DFT results

At the hybrid DFT (HSE06) level, a N-for-O substitution paired with a F interstitial defect in low quartz (SiO2) (charge state +1, total spin 1/2, approximate point group C1) shows a net spin on all the F atoms of 0.14 electrons, a net spin on all the N atoms of 0.78 electrons, a net spin on all the O atoms of 0.09 electrons and a net spin on all the Si atoms of -0.01 electrons.